First-principles data

Sn3Si3N8 [C2, no. 5], uniaxial strain ε = +1.5% along [001]
functional: DFT (PBEsol)
average volume per atom: 12.1 Å³/atom

Nb5MoCo4 [P4/mmm]
functional: SevenNet-l3i5 (machine-learned potential)
elastic stiffness c44: 28.69 GPa
νH: 0.434
vL (polycrystal): 5.160 km/s
polycrystalline transverse sound velocity: 1.764 km/s
Debye temperature derived from elastic moduli: 241.4 K

PtCs2IClBr2 [Pm, no. 6]
functional: DFT (r2SCAN)
polycrystalline shear modulus in the Voigt-Reuss-Hill approximation: 5.71 GPa
modulus of elasticity (Hill average): 14.26 GPa
νH: 0.249
vL (polycrystal): 1.981 km/s
polycrystalline transverse sound velocity: 1.145 km/s

C4H12F4O2Te2Sn2 [P-1, no. 2]
functional: r2SCAN+D3(BJ)
average volume per atom: 12.5 Å³/atom

BiAlSr2O6 [I4/m, no. 87]
functional: DFT (r2SCAN)
CBM effective mass: 0.38 mₑ

FeRhPtAu5 [Pmm2]
functional: r2SCAN+rVV10
average DOS within approximately ±0.2 eV of the Fermi level: 0.494 states/eV per atom
degree of spin polarisation around EF: -34.22 %
maximum spin magnetic moment on a single atom: 3.441 μB

MnLi4Te4 [I-42m, no. 121]
functional: DFT (PBEsol)
net spin moment: 0.33 μ_B/atom

Hg3Cd3S2Se4 [P3m1, no. 156]
functional: hybrid DFT (HSE06)
average volume per atom: 28.1 Å³/atom

RuCo3Ni2Si4 [Fmm2, no. 42]
functional: GFN1-xTB (tight binding)
configurational energy (P2/m ordering taken as zero): 5.891 meV atom⁻¹

InAs [Pa-3, no. 205]
functional: PBE0
computed bandgap: 0.67 eV
lab value: InAs (zincblende, F-43m): band gap = 0.36 eV (300 K, direct)

ZnCu2GeTe4 [I-4, no. 82], P = 1.5 GPa
functional: PET-OMAD-S (machine-learned potential)
average volume per atom: 26.1 Å³/atom

YF3 [Pmmn, no. 59]
functional: DD-r2SCANH
computed lowest direct bandgap: 11.57 eV